We ran r2SCAN meta-GGA on diffusion of the Ni self-interstitial along the coincidence interface of NiAl(110) with N-terminated wurtzite AlN(000-1) (domain-matched at 8:11 surface unit cells, 12.4° twist, AlN carrying strains of 3.7% and -2.7%) (remark: this method missed its lab check; an idealized interface; a path might leave an antisite behind; may depend on the cell's width) and found that its migration activation energy E_a,m parallel to [001] is 2.08 eV, its lowest-direction migration energy relative to bulk is 1.15 eV and its migration barrier in the easiest direction minus the bulk's, plus the segregation energy is -2.28 eV. When lithium interstitial migration in dimolybdenum nitride [I41/amd] is calculated with RPBE on r²SCAN geometries (remark: not checked against measurements; the host's order may not be its lowest; the perfect host can distort, which makes this less sure), the migration energy for three-dimensional diffusion is 0.09 eV and the highest saddle-point energy along the Li diffusion path relative to bulk Li is 3.19 eV. We ran r2SCAN meta-GGA on V_Zn-mediated Be_Zn diffusion in zinc oxide (path: the lowest for long-range travel, charge -2) (remark: not checked against measurements) and found that its migration barrier E_m is 1.66 eV. We ran GGA-PBEsol on diffusion of the pair of substitutional W and a vacancy on Ni sites along the Σ3 (112)[1-10] symmetric tilt grain boundary in CsCl-type NiAl (remark: not checked against measurements; a path might leave an antisite behind; may depend on the cell's width; a lower path may exist) and found that its migration activation energy E_a,m parallel to [11-1] is 2.89 eV, its lowest-direction migration energy relative to bulk is 0.10 eV and its migration barrier in the easiest direction minus the bulk's, plus the segregation energy is -0.41 eV. We ran RPBE on r²SCAN geometries on molybdenum diffusion via vacancies in ruthenium monosilicide [Pm-3m] (substitutional on the Ru site, paired with V_Ru) (remark: not checked against measurements; an upper bound; activation energies built on it missed their lab check) and found that its migration energy for three-dimensional diffusion is 3.17 eV and its highest saddle-point energy for solute jumps, relative to the most stable solute–vacancy pair is 3.10 eV. When manganese diffusion via vacancies in Ru2Al3 [I4/mmm] (substitutional on the Al site, paired with V_Al) is calculated with PBEsol on r²SCAN geometries (remark: not checked against measurements; an upper bound; activation energies built on it missed their lab check), the E_m in the (001) plane is 0.80 eV, the upper limit on the migration energy for diffusion in all three dimensions is 3.29 eV and the highest saddle-point energy for solute jumps, relative to the most stable solute–vacancy pair is 0.61 eV. When rhodium diffusion via vacancies in molybdenum phosphide [P-6m2] (substitutional on the Mo site, paired with V_Mo) is calculated with optB86b-vdW on r²SCAN geometries (remark: not checked against measurements; activation energies built on it missed their lab check), the E_m in the (001) plane is 3.81 eV, the upper limit on the migration energy for diffusion in all three dimensions is 5.33 eV and the highest saddle-point energy for solute jumps, relative to the most stable solute–vacancy pair is 1.44 eV. We ran GGA-PBEsol on Pd migration by the interstitial mechanism in ZrSiO4 [I41/amd] (path: the lowest for long-range travel along one line, charge 0) (remark: not checked against measurements) and found that its migration barrier E_m is 0.12 eV. When Cr migration by the interstitial mechanism in Mo2C [Pbcn] (axes a < c < b) is calculated with r2SCAN meta-GGA (remark: not checked against measurements), the energy barrier for migration parallel to [001] is 0.87 eV, the migration energy for three-dimensional diffusion is 1.22 eV and the highest saddle-point energy along the Cr diffusion path relative to bulk Cr is 5.35 eV. When chromium interstitial migration in disilicon dinitride oxide [Cmc21] (path: the lowest for long-range travel along one line, charge +2) is calculated with GGA-PBEsol (remark: not checked against measurements), the migration barrier E_m is 0.35 eV. We ran GGA-PBEsol on diffusion of the interstitial N along the (111) twin boundary in MnP-type NiSi (remark: not checked against measurements) and found that its migration activation energy E_a,m parallel to [1-10] is 1.61 eV, its migration energy barrier for the in-plane direction perpendicular to [1-10] is 1.61 eV, its lowest-direction migration energy relative to bulk is 0.88 eV and its migration barrier in the easiest direction minus the bulk's, plus the segregation energy is -0.32 eV. When diffusion of the O self-interstitial along the (110) twin boundary in monoclinic HfO2 (charge -2) is calculated with HSE06 hybrid DFT (remark: the same calculation in r2SCAN missed its lab check; no finite-size charge correction), the migration activation energy E_a,m parallel to [001] is 0.50 eV, the migration energy barrier for the in-plane direction perpendicular to [001] is 0.92 eV and the lowest-direction migration energy relative to bulk is 0.26 eV. We ran RPBE on r²SCAN geometries on chromium diffusion via vacancies in zirconium diboride [P6/mmm] (substitutional on the Zr site, paired with V_Zr) (remark: not checked against measurements; activation energies built on it missed their lab check) and found that its E_m in the (001) plane is 5.10 eV, its upper limit on the migration energy for diffusion in all three dimensions is 7.72 eV and its highest saddle-point energy for solute jumps, relative to the most stable solute–vacancy pair is 3.38 eV. When diffusion of the pair of substitutional Ni and a vacancy on Si sites in bulk C54 TiSi2 is calculated with RPBE (remark: not checked against measurements), the migration activation energy is 0.78 eV. When lithium diffusion via vacancies in palladium silicide [P-62m] (substitutional on the Pd site, paired with V_Pd) is calculated with r2SCAN meta-GGA (remark: not checked against measurements; the whole cell distorts, so it may depend on the cell's size; activation energies built on it missed their lab check), the E_m in the (001) plane is 1.15 eV, the upper limit on the migration energy for diffusion in all three dimensions is 1.42 eV and the highest saddle-point energy for solute jumps, relative to the most stable solute–vacancy pair is 0.61 eV. We ran optB86b-vdW on r²SCAN geometries on Ta migration by the interstitial mechanism in TiSi [Pnma] (axes b < c < a) (remark: not checked against measurements) and found that its E_m in the (100) plane is 1.64 eV, its migration energy for three-dimensional diffusion is 1.70 eV and its highest saddle-point energy along the Ta diffusion path relative to bulk Ta is 7.02 eV. When calcium diffusion via vacancies in niobium carbide [Fm-3m] (substitutional on the Nb site, paired with V_Nb) is calculated with optB86b-vdW on r²SCAN geometries (remark: not checked against measurements; activation energies built on it missed their lab check), the migration energy for three-dimensional diffusion is 5.11 eV and the highest saddle-point energy for solute jumps, relative to the most stable solute–vacancy pair is 3.81 eV. When antimony diffusion via vacancies in purple plague [Fm-3m] (substitutional on the Al site, paired with V_Al) is calculated with r2SCAN meta-GGA (remark: not checked against measurements; activation energies built on it missed their lab check), the migration energy for three-dimensional diffusion is 1.27 eV and the highest saddle-point energy for solute jumps, relative to the most stable solute–vacancy pair is 1.27 eV. When manganese interstitial migration in iridium monosilicide [Pnma] (lattice constants ordered as b < a < c) is calculated with r2SCAN meta-GGA (remark: not checked against measurements), the energy barrier for migration parallel to [010] is 1.35 eV, the E_m in the (100) plane is 1.40 eV, the migration energy for three-dimensional diffusion is 1.75 eV and the highest saddle-point energy along the Mn diffusion path relative to bulk Mn is 2.90 eV. We ran PBEsol on r²SCAN geometries on Ge migration by the vacancy mechanism in NbSi2 [P6222] (on Si's site, paired with a vacancy of Si) (remark: not checked against measurements; activation energies built on it missed their lab check) and found that its E_m in the (001) plane is 0.84 eV, its upper limit on the migration energy for diffusion in all three dimensions is 0.89 eV and its highest saddle-point energy for solute jumps, relative to the most stable solute–vacancy pair is 0.52 eV. When chromium diffusion via vacancies in niobium nitride [P-6m2] (substitutional on the Nb site, paired with V_Nb) is calculated with r2SCAN meta-GGA (remark: not checked against measurements; activation energies built on it missed their lab check), the E_m in the (001) plane is 2.52 eV, the upper limit on the migration energy for diffusion in all three dimensions is 3.43 eV and the highest saddle-point energy for solute jumps, relative to the most stable solute–vacancy pair is 1.90 eV. When rhodium interstitial migration in tungsten carbide [P-6m2] is calculated with RPBE on r²SCAN geometries (remark: not checked against measurements), the E_m in the (001) plane is 1.11 eV, the upper limit on the migration energy for diffusion in all three dimensions is 3.65 eV and the highest saddle-point energy along the Rh diffusion path relative to bulk Rh is 11.40 eV. When germanium diffusion via vacancies in Nb4N3 [I4/mmm] (substitutional on the Nb site, paired with V_Nb) is calculated with PBEsol on r²SCAN geometries (remark: not checked against measurements; activation energies built on it missed their lab check), the E_m in the (001) plane is 3.31 eV, the upper limit on the migration energy for diffusion in all three dimensions is 3.83 eV and the highest saddle-point energy for solute jumps, relative to the most stable solute–vacancy pair is 2.07 eV. We ran RPBE on r²SCAN geometries on Cd migration by the vacancy mechanism in W2C [P-31m] (on W's site, paired with a vacancy of W) (remark: not checked against measurements; activation energies built on it missed their lab check) and found that its E_m in the (001) plane is 3.33 eV, its upper limit on the migration energy for diffusion in all three dimensions is 3.56 eV and its highest saddle-point energy for solute jumps, relative to the most stable solute–vacancy pair is 3.33 eV. We ran PBEsol on r²SCAN geometries on beryllium interstitial migration in titanium silicon carbide [P63/mmc] (remark: not checked against measurements) and found that its E_m in the (001) plane is 0.90 eV, its upper limit on the migration energy for diffusion in all three dimensions is 4.61 eV and its highest saddle-point energy along the Be diffusion path relative to bulk Be is 1.29 eV. We ran optB86b-vdW on r²SCAN geometries on calcium diffusion via vacancies in rhodium aluminide [Pm-3m] (substitutional on the Al site, paired with V_Al) (remark: not checked against measurements; an upper bound; activation energies built on it missed their lab check) and found that its migration energy for three-dimensional diffusion is 1.84 eV and its highest saddle-point energy for solute jumps, relative to the most stable solute–vacancy pair is 1.36 eV. We ran HSE06 hybrid DFT on bromine interstitial migration in hexagonal lanthanum oxide [P-3m1] (path: the lowest for long-range travel within one plane, charge -1) (remark: not checked against measurements) and found that its migration barrier E_m is 1.06 eV, its ΔV_m (> 0 if the migration barrier rises under compression) is 2.5 Å³, its dE_m/dε for in-plane biaxial strain, (001) plane (ε > 0 in tension) is 123 meV/%, its min. dE_m/dε over orientations (uniaxial stress ∥ [100], tensile ε > 0) is -71 meV/% and its upper limit over orientations of the slope of hopping barrier versus tensile strain, uniaxial loading along [100] is 182 meV/%. When osmium interstitial migration in hafnium nitride [Fm-3m] is calculated with PBEsol on r²SCAN geometries (remark: not checked against measurements), the migration energy for three-dimensional diffusion is 0.52 eV, the highest saddle-point energy along the Os diffusion path relative to bulk Os is 11.40 eV, the ΔE (true interstitial − most stable form, on a host atom's site) is 0.08 eV and the migration barrier for purely interstitial diffusion, without occupying a host lattice site is 0.44 eV. When iron interstitial migration in nickel disilicide [Fm-3m] is calculated with RPBE on r²SCAN geometries (remark: not checked against measurements), the migration energy for three-dimensional diffusion is 3.17 eV, the highest saddle-point energy along the Fe diffusion path relative to bulk Fe is 3.40 eV, the ΔE (true interstitial − most stable form, on a host atom's site) is 0.17 eV and the migration barrier for purely interstitial diffusion, without occupying a host lattice site is 3.59 eV. We ran GGA-PBEsol on nitrogen interstitial migration in cubic boron arsenide (path: the lowest for long-range travel, charge +1) (remark: not checked against measurements) and found that its migration barrier E_m is 1.16 eV, its ΔV_m (> 0 if the migration barrier rises under compression) is -1.6 Å³, its strain derivative of the migration barrier for biaxial strain in the (001) plane (tensile positive), minimum over orientations is -42 meV/%, its highest slope of migration energy vs. tensile biaxial strain in the (001) plane among hop orientations is 117 meV/%, its min. dE_m/dε over orientations (uniaxial stress ∥ [110], tensile ε > 0) is -72 meV/% and its upper limit over orientations of the slope of hopping barrier versus tensile strain, uniaxial loading along [110] is 60 meV/%. We ran PBEsol on r²SCAN geometries on silicon diffusion via vacancies in niobium trialuminide [I4/mmm] (substitutional on the Al site, paired with V_Al) (remark: not checked against measurements; activation energies built on it missed their lab check) and found that its E_m in the (001) plane is 1.06 eV, its upper limit on the migration energy for diffusion in all three dimensions is 1.30 eV and its highest saddle-point energy for solute jumps, relative to the most stable solute–vacancy pair is 1.05 eV. When cadmium diffusion via vacancies in molybdenum [Im-3m] (substitutional on the Mo site, paired with V_Mo) is calculated with r2SCAN meta-GGA (remark: not checked against measurements), the migration energy for three-dimensional diffusion is 1.47 eV, the highest saddle-point energy for solute jumps, relative to the most stable solute–vacancy pair is 0.54 eV and the solute–vacancy binding energy (positive = attractive) is 0.54 eV.